Calculated properties

## FeC₂N₂Te₂ (space group C2/m), 2D slab, 2-layer-thick film
rev-vdW-DF2 results
remark: doubtful
electron effective mass: 0.64 m_e